First-principles data

rhombohedral perovskite lanthanum aluminate, ($\mathrm{N_{O}}$–$\mathrm{Sr_{La}}$) defect complex; PBE0; metastable transition level above valence band (0/-1) 1.88 eV
theta-alumina [C2/m, No. 12], ($\mathrm{Hf_{Al}}$–$\mathrm{Va_{O}}$) defect complex; r2SCAN meta-GGA (remark: Hf_Al–v_O(+2) is lower with its parts further apart); metastable transition level above valence band (+2/+1) 1.54 eV